{"compound": "Co1 O6 P2", "space_group": "C2/c, No. 15", "method": "r2SCAN+U", "O a-axis RMS displacement at 298 K [Å]": 0.104, "r.m.s. amplitude of vibration of oxygen parallel to the b axis at 298 K [Å]": 0.110, "root mean square atomic displacement (O, ∥ c, 298 K) [Å]": 0.107}
{"compound": "Ba1 Cu2 Se2", "space_group": "I4/mmm, No. 139", "method": "HSE06 + spin-orbit coupling", "equilibrium electron-hole pair density of the undoped crystal at 600 K [cm^-3]": 6.4e+14, "equilibrium electron-hole pair density of the undoped crystal at 900 K [cm^-3]": 6.5e+16}
{"compound": "type-a KCuF3", "method": "r2SCAN and HSE06", "static relative permittivity": 7}
{"compound": "Nb3 S6 V1", "space_group": "P6_322, No. 182", "method": "r²SCAN", "vibrational Helmholtz free energy at 50 K [meV atom⁻¹]": 51, "vibrational Helmholtz free energy at 100 K [meV atom⁻¹]": 50, "vibrational Helmholtz free energy at 200 K [meV atom⁻¹]": 41, "vibrational Helmholtz free energy at 298 K [meV atom⁻¹]": 22, "vibrational Helmholtz free energy at 600 K [meV atom⁻¹]": -73, "vibrational Helmholtz free energy at 1000 K [meV atom⁻¹]": -257}